Computed values

When Ta2VRe3 [No. 194] is calculated with r²SCAN, the density is 16.89 g/cm³, the energy above competing phases is 247 meV/atom, the cohesive energy is 7.44 eV/atom and the states at Fermi level is 0.91 per eV per atom.